Simulation summary

According to r²SCAN, W3TaTi (Cm) has a V/N of 16.3 Å³ per atom.
At the r²SCAN level, CrScK2S4 (P2/m) shows a Néel temperature of 29 K, a T_MFA of 98 K, a Weiss temperature of 70 K, a magnon bandwidth of 34 meV and a maximum magnon propagation speed of 3.1 km/s.
At the HSE06 level, NaAgSnCl4 (Imma) shows a theoretical Eg of 3.57 eV.
According to HSE06, CoMgBiO5 (P2_1/c) has a maximum absolute local magnetic moment on Co (atomic-sphere integration) of 2.96 μB and a maximum absolute local magnetic moment on O (atomic-sphere integration) of 0.22 μB.
According to r²SCAN, Mo14VZr (Cmmm) has an average Bader volume of Zr of 12.9 Å3, an average Bader volume of V of 11.5 Å3 and an average Bader volume of Mo of 16.3 Å3.
At the r²SCAN level, Rb2Pb(SeO4)2 (R-3m) shows an electric field gradient (EFG) Vzz at rubidium nuclei of -3.10 ×10²¹ V/m², an EFG asymmetry parameter η at the Rb site of 0.00, a size of the Rb NMR quadrupolar coupling CQ of 10.0 MHz, a highest NQR transition frequency for Rb of 5.00 MHz, an electric field gradient (EFG) Vzz at lead nuclei of -13.6 ×10²¹ V/m² and an EFG asymmetry parameter η at the Pb site of 0.00.
At the r²SCAN level, BiAuMg4 (P4/mmm) shows an unscreened Drude plasma frequency ħω_p of 4.70 eV, a minimum unscreened plasma energy over polarizations of 4.65 eV, a ħω of the lowest plasmon of 10.88 eV, a solar absorptance αs (opaque) of 47 %, a daylight transmittance of a 10 nm film of 34 % and a width of the hyperbolic frequency range of 0.00 eV.
According to r²SCAN, NbPuRbO6 (C2) has a m*_DOS (electrons) of 17 m₀, a NC (300 K) of 1.7e+21 cm^-3, an energy of the next same-spin conduction band above the lowest conduction band of 0.34 eV, a spin splitting between the conduction band edges of 0.45 eV, a mh* of 10 m₀ and a hole DOS mass mdh of 10 m₀.